First-principles data

Within GGA-PBEsol, Zn0.67Mg0.33O (wurtzite), Ga content 4.17% of cation sites, compensating cation vacancies 2.08% of cation sites (σ = 0, monodomain, single SQS configuration, Zn29Mg16Ga2O48) (remark: not checked against measurements) is found to have a piezoelectric constant e33 of 1.43 C/m², a piezoelectric constant e31 of -0.63 C/m², a piezoelectric constant e15 of -0.45 C/m² and a piezoelectric constant e31,f of a clamped film of -1.41 C/m². Sr-doped polar orthorhombic (Pca2_1) HfO2 with Sr on 3.12% of cation sites, compensating vacancies on 1.56% and uncompensated vacancies on 3.12% of the O sites (0 GPa, Hf31SrO61 quasirandom supercell, single configuration, single domain, 1-axis on the long axis, 3-axis on the polarization vector as defined from cubic fluorite) was studied in r²SCAN (remark: not checked against measurements), where its piezoelectric constant e33 equals -1.39 C/m², its piezoelectric constant e31 equals -1.57 C/m², its piezoelectric constant e32 equals -1.39 C/m², its piezoelectric constant e15 equals -0.28 C/m² and its piezoelectric constant e24 equals 0.52 C/m². Within r²SCAN, Pca2_1 Hf0.5Zr0.5O2:(Gd,Si) with 12.5% Gd and 6.25% Si on the cation sublattice and 3.12% charge-compensating V_O on the O sublattice (0 GPa, Hf13Zr13Gd4Si2O62 quasirandom supercell, single configuration, single domain, 1-axis on the long axis, 3-axis on the polarization vector as defined from cubic fluorite) (remark: not checked against measurements; a more distorted form of the stress-free polar phase is lower) is found to have a piezoelectric constant e33 of -1.39 C/m², a piezoelectric constant e31 of -1.75 C/m², a piezoelectric constant e32 of -1.25 C/m², a piezoelectric constant e15 of -0.05 C/m² and a piezoelectric constant e24 of 0.50 C/m². polar orthorhombic (Pca21) HfO2 with Mg on 6.25% of the cation sites and Nb on 12.5% of the cation sites (0 GPa, Hf26Nb4Mg2O64 quasirandom supercell, single configuration, single domain, 1-axis on the long axis, 3-axis on the polarization vector as defined from cubic fluorite) was studied in r2SCAN+rVV10 (remark: not checked against measurements), where its piezoelectric constant e33 equals -1.46 C/m², its piezoelectric constant e31 equals -2.17 C/m², its piezoelectric constant e32 equals -1.67 C/m², its piezoelectric constant e15 equals -0.29 C/m² and its piezoelectric constant e24 equals 0.65 C/m². Cd-substituted wurtzite ZnS (50% cation-site substitution) (σ = 0, monodomain, single SQS configuration, Zn24Cd24S48) was studied in HSE06 (remark: not checked against measurements), where its piezoelectric constant e33 equals 0.29 C/m², its piezoelectric constant e31 equals -0.17 C/m², its piezoelectric constant e15 equals -0.14 C/m² and its piezoelectric constant e31,f of a clamped film equals -0.29 C/m². Li and Ti co-doped wurtzite GaN (8.33% and 16.7% of cation sites, respectively) (σ = 0, monodomain, single SQS configuration, Ga36Ti8Li4N48) was studied in r2SCAN+rVV10 (remark: not checked against measurements), where its piezoelectric constant e33 equals 1.07 C/m², its piezoelectric constant e31 equals -0.34 C/m², its piezoelectric constant e15 equals -0.21 C/m² and its piezoelectric constant e31,f of a clamped film equals -0.71 C/m². Within r²SCAN, polar orthorhombic (Pca21) ZrO2 with Si on 3.12% of the cation sites and Ce on 3.12% of the cation sites (stress-free, one quasi-random Zr30SiCeO64 cell, single domain, axis 1 the long one and 3 along the polarization as counted from fluorite) (remark: not checked against measurements) is found to have a piezoelectric constant e33 of -1.74 C/m², a piezoelectric constant e31 of -2.14 C/m², a piezoelectric constant e32 of -2.02 C/m², a piezoelectric constant e15 of -0.41 C/m² and a piezoelectric constant e24 of 0.96 C/m². Within LDA, polar orthorhombic (Pca21) ZrO2 with Al on 6.25% of the cation sites and H on 3.12% of the anion sites (stress-free, one quasi-random Zr30Al2O62H2 cell, single domain, axis 1 the long one and 3 along the polarization as counted from fluorite) (remark: not checked against measurements) is found to have a piezoelectric constant e33 of -2.20 C/m², a piezoelectric constant e31 of -1.44 C/m², a piezoelectric constant e32 of -1.94 C/m², a piezoelectric constant e15 of -0.21 C/m² and a piezoelectric constant e24 of 0.82 C/m². polar orthorhombic (Pca21) HfO2 with Ca on 6.25% of the cation sites and W on 6.25% of the cation sites (0 GPa, Hf28Ca2W2O64 quasirandom supercell, single configuration, single domain, 1-axis on the long axis, 3-axis on the polarization vector as defined from cubic fluorite) was studied in HSE06 (remark: not checked against measurements), where its piezoelectric constant e33 equals -1.42 C/m², its piezoelectric constant e31 equals -2.47 C/m², its piezoelectric constant e32 equals -1.57 C/m², its piezoelectric constant e15 equals -0.37 C/m² and its piezoelectric constant e24 equals 0.54 C/m². Within LDA, Hf0.5Zr0.5O2 (polar orthorhombic, No. 29) doped with Y on 12.5% of cation sites and F on 6.25% of anion sites (0 GPa, Hf14Zr14Y4O60F4 quasirandom supercell, single configuration, single domain, 1-axis on the long axis, 3-axis on the polarization vector as defined from cubic fluorite) (remark: not checked against measurements) is found to have a piezoelectric constant e33 of -1.41 C/m², a piezoelectric constant e31 of -0.98 C/m², a piezoelectric constant e32 of -1.28 C/m², a piezoelectric constant e15 of -0.11 C/m² and a piezoelectric constant e24 of 0.69 C/m². Within r2SCAN+rVV10, Fe-substituted wurtzite AlN (25% cation-site substitution) (σ = 0, monodomain, single SQS configuration, Al36Fe12N48) (remark: not checked against measurements; the gap is narrow, which makes responses unsure; an electronic state is unsure) is found to have a piezoelectric constant e33 of 1.37 C/m², a piezoelectric constant e31 of -0.54 C/m², a piezoelectric constant e15 of -0.24 C/m² and a piezoelectric constant e31,f of a clamped film of -1.03 C/m². Within GGA-PBEsol, polar orthorhombic (Pca21) HfO2 with Sc on 3.12% of the cation sites and P on 3.12% of the cation sites (0 GPa, Hf30ScPO64 quasirandom supercell, single configuration, single domain, 1-axis on the long axis, 3-axis on the polarization vector as defined from cubic fluorite) (remark: not checked against measurements) is found to have a piezoelectric constant e33 of -1.18 C/m², a piezoelectric constant e31 of -1.72 C/m², a piezoelectric constant e32 of -1.47 C/m², a piezoelectric constant e15 of -0.22 C/m² and a piezoelectric constant e24 of 0.66 C/m².